DFT results

bare InP(110), surface P atom (bonded to 3 In, and to Zn of the adsorbate; 0.3 Å below the adsorbate-free surface's top heavy atom) beside the adsorbed product of the step ZnEt2 → ZnEt* + Et*, coverage 0.68 per nm² / r²SCAN+rVV10 (remark: the product may have lower forms) / shortest P–In bond 2.52 Å / d_max(P–In) 2.70 Å / length of the P-Zn bond to the adsorbed species 2.24 Å